Calculated properties

HSE06 gives ScZn2Sb (scandium zinc antimonide) in I4/mmm a near-Fermi-level density of states (DOS, window half-width ≈ 0.2 eV) of 0.483 states/eV per atom and an average v_F of 7.197 10⁵ m/s.
AFQMC predicts that BAl2InN3P in Amm2 has an E_coh per atom of 4.997 eV atom⁻¹.
MACE-MPA-0 (machine-learned potential) predicts that Zr2SiP3 in P-4m2 (remark: without LO-TO splitting) has a maximum zone-center phonon frequency (no LO-TO splitting) of 307 cm-1.
LDA predicts that Sn6SiC in P3m1 (remark: without LO-TO splitting) has a maximum zone-center phonon frequency (no LO-TO splitting) of 545 cm-1.
HSE12s predicts that VCo3S4 (vanadium cobalt sulfide) in P-43m (at the lattice parameters of VCo3Se4) has a theoretical E_gap of 0.00 eV.
PBEsol gives K2InBiBr6 (potassium indium bismuth bromide) in R3 a mean clamped-ion dielectric constant of 4.882 and an orientationally averaged refractive index in the long-wavelength limit of 2.209.
r2SCAN+rVV10 gives KHSe in I4mm an average volume per atom of 27.3 Å^3/atom.
r2SCAN gives HfIr7 intermetallic in Fm-3m a near-Fermi-level density of states (DOS, window half-width ≈ 0.2 eV) of 0.686 states/eV per atom.
PET-OMAD-S (machine-learned potential) gives Mg3Sr intermetallic in Fm-3m an average volume per atom of 27.5 Å^3/atom.
r2SCAN+D3(BJ) gives sulfur dioxide (SO2) in P2_12_12_1 ([001], [010] shear strain component = +3%) an E(ε) − E(0) of 0.438 meV/atom and a shear stress τ of 0.274 GPa.
PBEsol gives Zn2STe in R3m (+3% (10-10) biaxial strain) an average volume per atom of 24.3 Å^3/atom.
mBJ predicts that M'-lutetium tantalate in P2/c has a theoretical E_gap of 5.36 eV.
HSE12 gives La3Sb2Te in P-3m1 (at the lattice parameters of Y3Sb2Te) a theoretical E_gap of 0.00 eV.
PBEsol gives CaIn2Ga2 intermetallic in P-3m1 a ρ × λ parallel to the c axis of 13.53 10⁻¹⁶ Ω m².
r2SCAN+rVV10 predicts that WMo2 in Fd-3m (on the lattice of WCr2) has a theoretical E_gap of 0.00 eV.
r2SCAN gives Pd4Mg3Al in I4/mmm a density of 7.143 g cm⁻³, a mean nearest-neighbour (NN) spacing of 2.686 angstrom, a unit-cell parameter a of 4.383 angstrom, a unit-cell edge length c of 12.72 angstrom and a Mg-site bond length averaged over the 14 nearest neighbours of 2.896 angstrom.
r2SCAN+rVV10 predicts that Mg2Si2PSb2As in C2 has an enthalpy of formation of -0.24 eV atom⁻¹.
LDA predicts that CrMo2S2Se4 in P3m1 (remark: not the ground state; doubtful) has a min. optical phonon freq. at Γ (imag. as negative) of 10.92 cm-1.
SevenNet-l3i5 (machine-learned potential) gives Zr2MoRh intermetallic in P4/mmm a Voigt–Reuss–Hill shear modulus of 21.15 GPa, a Young's modulus (Voigt–Reuss–Hill average) of 60.70 GPa, a C11 of 193.7 GPa, a C12 of 140.3 GPa, a C13 of 136.9 GPa and a C33 of 186.8 GPa.
PBEsol predicts that CrAl2ScN (chromium aluminum scandium nitride) in P4/mmm (remark: doubtful) has a net magnetization of 0.10 μ_B/atom.
r2SCAN gives Cs2KLuCl6 (cesium potassium lutetium chloride) in Fm-3m an enthalpy of formation of -2.47 eV atom⁻¹.
vdW-DF2 gives BaAsO3 in Fm-3m (remark: doubtful: the gap is so narrow that the bands may be inverted) a harmonic mean of the directional hole effective masses of 0.727 mₑ.
PBEsol gives Ba2NF in R-3m (+1.6% (0001) biaxial strain) (remark: doubtful) a mean clamped-ion dielectric constant of 5.389 and an orientationally averaged refractive index in the long-wavelength limit of 2.321.
PBEsol predicts that InGa3AlP5 (indium gallium aluminum phosphide) in Imm2 has an isotropic aggregate V_P of 5.990 km/s, an isotropic aggregate V_S of 3.402 km/s and a Debye temperature from elastic constants of 407.1 K.